We ran HSE06 (partly with r2SCAN force constants) + T-matrix and Boltzmann transport on a Ti substitutional on Si in beta-Si₃N₄ (P6₃/m) (neutral defects, 1 × 10²⁰ cm⁻³, directionally averaged) (remark: the same calculation in r2SCAN missed its lab check; this method makes the pure crystal's conductivity far too high) and found that its κ_lat(200 K) is 159 W/mK, its κ_lat(400 K) is 83.2 W/mK and its κ_lat(600 K) is 57.5 W/mK. We ran HSE06 (partly with r2SCAN force constants) + T-matrix and Boltzmann transport on P on Al's site in wurtzite AlN (P63mc) (neutral, 1e20 defects/cm³, averaged over directions) (remark: the same calculation in r2SCAN missed its lab check) and found that its κ_lat(200 K) is 204 W/mK, its κ_lat(400 K) is 109 W/mK and its κ_lat(600 K) is 77.8 W/mK. When a W substitutional on Zn in ZnInGaO₄ (R3m) (ordered host, defect charge +4, defect density 1E20/cm³, carrier scattering of phonons omitted, direction-averaged) is calculated with r2SCAN + T-matrix and Boltzmann transport (remark: this method missed its lab check on dopants that give free carriers; the defect's scattering is probably a little low; the real, disordered material conducts heat much less well), the κ_lat(200 K) is 22.6 W/mK, the κ_lat(400 K) is 11.6 W/mK and the κ_lat(600 K) is 8.10 W/mK. When a Re substitutional on Si in zinc-blende Ge₀.₅Si₀.₅ (modeled as ordered, q = -1 defects at 1E20/cm³, no phonon scattering by electrons or holes) is calculated with r2SCAN + T-matrix and Boltzmann transport (remark: this method missed its lab check on dopants that give free carriers; the real, disordered material conducts heat much less well), the κ_lat(200 K) is 52.1 W/mK, the κ_lat(400 K) is 32.3 W/mK and the κ_lat(600 K) is 24.8 W/mK. We ran r2SCAN + T-matrix and Boltzmann transport on a substitutional Ca atom in alpha-Ge (defect charge -2, off-center Ca resembling an interstitial next to a vacancy, scattering by free carriers excluded, 1e20 defects per cm³) (remark: this method missed its lab check on dopants that give free carriers) and found that its κ_lat(200 K) is 31.8 W/mK, its κ_lat(400 K) is 20.1 W/mK and its κ_lat(600 K) is 15.1 W/mK. When a Ge substitutional on As in zinc-blende InAs ([defect] = 1×10²⁰ cm⁻³, q = -1, ignoring scattering from mobile carriers) is calculated with HSE06 (partly with r2SCAN force constants) + T-matrix and Boltzmann transport (remark: the same calculation in r2SCAN missed its lab check on dopants that give free carriers; the defect's scattering is probably a little low; the change in the bonds probably reaches beyond the atoms calculated), the κ_lat(200 K) is 38.8 W/mK, the κ_lat(400 K) is 17.7 W/mK and the κ_lat(600 K) is 10.9 W/mK. When B on C's site in 4H-SiC (P63mc) (4H polytype, quasi-cubic (k) C site, charge -1, no free-carrier scattering, 1e20 defects/cm³, averaged over directions) is calculated with r2SCAN + T-matrix and Boltzmann transport (remark: this method missed its lab check on dopants that give free carriers; the defect's scattering is probably a little low; the change in the bonds probably reaches beyond the atoms calculated), the κ_lat(200 K) is 836 W/mK, the κ_lat(400 K) is 255 W/mK and the κ_lat(600 K) is 150 W/mK. We ran HSE06 (partly with r2SCAN force constants) + T-matrix and Boltzmann transport on a N substitutional on O in β-Ga₂O₃ (three-coordinate oxygen site (two Ga_tet neighbors), defect charge +1, N relaxed off-center, electron–phonon scattering not included, 1 × 10²⁰ defects per cm³, isotropic average) (remark: the same calculation in r2SCAN missed its lab check on dopants that give free carriers; the defect's scattering is probably a little low) and found that its κ_lat(200 K) is 23.5 W/mK, its κ_lat(400 K) is 10.9 W/mK and its κ_lat(600 K) is 7.21 W/mK. We ran r2SCAN + T-matrix and Boltzmann transport on a substitutional Rh atom in diamond (C) ([defect] = 1×10²⁰ cm⁻³, q = +1, ignoring scattering from mobile carriers) (remark: this method missed its lab check on dopants that give free carriers) and found that its κ_lat(200 K) is 738 W/mK, its κ_lat(400 K) is 509 W/mK and its κ_lat(600 K) is 447 W/mK. When As on B's site in BN (F-43m) (charge +1, 1 unpaired electron, no free-carrier scattering, 1e20 defects/cm³) is calculated with r2SCAN + T-matrix and Boltzmann transport (remark: this method missed its lab check on dopants that give free carriers; the defect's scattering is probably a little low; leaves out scattering by the defect's spin or reorientation), the κ_lat(200 K) is 462 W/mK, the κ_lat(400 K) is 268 W/mK and the κ_lat(600 K) is 231 W/mK. When a substitutional Co atom in Si-I ([defect] = 1×10²⁰ cm⁻³, q = +1, ignoring scattering from mobile carriers) is calculated with r2SCAN + T-matrix and Boltzmann transport (remark: this method missed its lab check on dopants that give free carriers), the κ_lat(200 K) is 139 W/mK, the κ_lat(400 K) is 70.0 W/mK and the κ_lat(600 K) is 48.1 W/mK. When an Ir substitutional on Ga in wurtzite GaN (charge state +2, free-carrier scattering neglected, defect concentration 1 × 10²⁰ cm⁻³, directionally averaged) is calculated with PBEsol (partly with r2SCAN force constants) + T-matrix and Boltzmann transport (remark: the same calculation in r2SCAN missed its lab check on dopants that give free carriers; the defect's scattering is probably a little low; from a small supercell, whose images affect the defect strongly), the κ_lat(200 K) is 112 W/mK, the κ_lat(400 K) is 65.1 W/mK and the κ_lat(600 K) is 48.5 W/mK. When a Sn substitutional on Ge in rutile GeO₂ (neutral defects, 1 × 10²⁰ cm⁻³, directionally averaged) is calculated with HSE06 (partly with r2SCAN force constants) + T-matrix and Boltzmann transport (remark: the same calculation in r2SCAN missed its lab check), the κ_lat(200 K) is 75.4 W/mK, the κ_lat(400 K) is 32.9 W/mK and the κ_lat(600 K) is 21.3 W/mK. When a Li substitutional on In in zinc-blende InP (F4̄3m) ([defect] = 1×10²⁰ cm⁻³, q = -2, ignoring scattering from mobile carriers) is calculated with PBEsol (partly with r2SCAN force constants) + T-matrix and Boltzmann transport (remark: the same calculation in r2SCAN missed its lab check on dopants that give free carriers; the defect's scattering is probably a little low; the change in the bonds probably reaches beyond the atoms calculated), the κ_lat(200 K) is 25.9 W/mK, the κ_lat(400 K) is 15.0 W/mK and the κ_lat(600 K) is 10.5 W/mK. When an O substitutional on P in zinc-blende AlP (charge state +1, off-center O, free-carrier scattering neglected, defect concentration 1×10²⁰ cm⁻³) is calculated with HSE06 (partly with r2SCAN force constants) + T-matrix and Boltzmann transport (remark: the same calculation in r2SCAN missed its lab check on dopants that give free carriers; the defect's scattering is probably a little low), the κ_lat(200 K) is 71.2 W/mK, the κ_lat(400 K) is 39.8 W/mK and the κ_lat(600 K) is 28.6 W/mK. When Cr on Mg's site in MgO (Fm-3m) (charge +1, 3 unpaired electrons, no free-carrier scattering, 1e20 defects/cm³) is calculated with r2SCAN + T-matrix and Boltzmann transport (remark: this method missed its lab check on dopants that give free carriers; the defect's scattering is probably a little low; leaves out scattering by the defect's spin or reorientation), the κ_lat(200 K) is 76.6 W/mK, the κ_lat(400 K) is 35.8 W/mK and the κ_lat(600 K) is 22.7 W/mK. When cubic BAs (F4̄3m) is calculated with PBEsol (partly with r2SCAN force constants) + Boltzmann transport (3- and 4-phonon and isotope scattering) (remark: only informally compared with measurements), the κ_lat(200 K) is 2260 W/mK, the κ_lat(300 K) is 1260 W/mK, the κ_lat(400 K) is 776 W/mK and the κ_lat(600 K) is 386 W/mK. Experimentally, it has a thermal conductivity of 1000 W/(m K). When a Na substitutional on Ga in zinc-blende GaAs (F4̄3m) ([defect] = 1×10²⁰ cm⁻³, q = -2, ignoring scattering from mobile carriers) is calculated with r2SCAN + T-matrix and Boltzmann transport (remark: this method missed its lab check on dopants that give free carriers; the defect's scattering is probably a little low), the κ_lat(200 K) is 26.0 W/mK, the κ_lat(400 K) is 15.7 W/mK and the κ_lat(600 K) is 11.3 W/mK. We ran HSE06 (partly with r2SCAN force constants) + T-matrix and Boltzmann transport on a B substitutional on Sb in AlSb (F4̄3m) ([defect] = 1×10²⁰ cm⁻³, q = -2, ignoring scattering from mobile carriers) (remark: the same calculation in r2SCAN missed its lab check on dopants that give free carriers; the defect's scattering is probably a little low) and found that its κ_lat(200 K) is 38.4 W/mK, its κ_lat(400 K) is 22.3 W/mK and its κ_lat(600 K) is 16.0 W/mK. When a Si substitutional on Al in corundum (Al₂O₃) (charge state +1, free-carrier scattering neglected, defect concentration 1 × 10²⁰ cm⁻³, directionally averaged) is calculated with PBEsol (partly with r2SCAN force constants) + T-matrix and Boltzmann transport (remark: the same calculation in r2SCAN missed its lab check on dopants that give free carriers; the defect's scattering is probably a little low), the κ_lat(200 K) is 66.9 W/mK, the κ_lat(400 K) is 24.4 W/mK and the κ_lat(600 K) is 15.6 W/mK. When a Mg substitutional on Al in zinc-blende AlAs (F4̄3m) ([defect] = 1×10²⁰ cm⁻³, q = -1, ignoring scattering from mobile carriers) is calculated with HSE06 (partly with r2SCAN force constants) + T-matrix and Boltzmann transport (remark: the same calculation in r2SCAN missed its lab check on dopants that give free carriers; the defect's scattering is probably a little low), the κ_lat(200 K) is 78.5 W/mK, the κ_lat(400 K) is 42.4 W/mK and the κ_lat(600 K) is 29.0 W/mK. We ran HSE06 (partly with r2SCAN force constants) + T-matrix and Boltzmann transport on a Hf substitutional on Sn in rutile SnO₂ (neutral defects, 1 × 10²⁰ cm⁻³, directionally averaged) (remark: the same calculation in r2SCAN missed its lab check) and found that its κ_lat(200 K) is 60.8 W/mK, its κ_lat(400 K) is 28.9 W/mK and its κ_lat(600 K) is 19.0 W/mK. When As on In's site in bixbyite In2O3 (Ia-3) (S6-symmetric In site, charge +2, no free-carrier scattering, 1e20 defects/cm³) is calculated with PBEsol (partly with r2SCAN force constants) + T-matrix and Boltzmann transport (remark: the same calculation in r2SCAN missed its lab check on dopants that give free carriers; the defect's scattering is probably a little low), the κ_lat(200 K) is 19.4 W/mK, the κ_lat(400 K) is 8.68 W/mK and the κ_lat(600 K) is 5.85 W/mK. When a vanadium substitutional on Hf in monoclinic HfO₂ (charge state +1, free-carrier scattering neglected, defect concentration 1 × 10²⁰ cm⁻³, directionally averaged) is calculated with HSE06 (partly with r2SCAN force constants) + T-matrix and Boltzmann transport (remark: the same calculation in r2SCAN missed its lab check on dopants that give free carriers; the defect's scattering is probably a little low; the host's anharmonic force constants fit less well than usual), the κ_lat(200 K) is 13.5 W/mK, the κ_lat(400 K) is 7.62 W/mK and the κ_lat(600 K) is 5.49 W/mK. We ran HSE06 (partly with r2SCAN force constants) + T-matrix and Boltzmann transport on a Hf substitutional on Ga in zinc-blende GaP (F4̄3m) ([defect] = 1×10²⁰ cm⁻³, q = +1, ignoring scattering from mobile carriers) (remark: the same calculation in r2SCAN missed its lab check on dopants that give free carriers; the defect's scattering is probably a little low; from a small supercell, whose images affect the defect strongly) and found that its κ_lat(200 K) is 45.6 W/mK, its κ_lat(400 K) is 25.9 W/mK and its κ_lat(600 K) is 18.8 W/mK. We ran HSE06 (partly with r2SCAN force constants) + T-matrix and Boltzmann transport on V_Be in wurtzite BeO (charge state -2, free-carrier scattering neglected, defect concentration 1 × 10²⁰ cm⁻³, directionally averaged) (remark: the same calculation in r2SCAN missed its lab check on dopants that give free carriers; the defect's scattering is probably a little low; a lower structure may have been missed; this charge state may not be the stable one) and found that its κ_lat(200 K) is 298 W/mK, its κ_lat(400 K) is 150 W/mK and its κ_lat(600 K) is 106 W/mK. We ran PBEsol (partly with r2SCAN force constants) + T-matrix and Boltzmann transport on interstitial C in zinc-blende BP (F-43m) (charge +1, 1 unpaired electron, no free-carrier scattering, 1e20 defects/cm³) (remark: the same calculation in r2SCAN missed its lab check on dopants that give free carriers; leaves out scattering by the defect's spin or reorientation; from a small supercell, whose images affect the defect strongly) and found that its κ_lat(200 K) is 291 W/mK, its κ_lat(400 K) is 135 W/mK and its κ_lat(600 K) is 94.8 W/mK.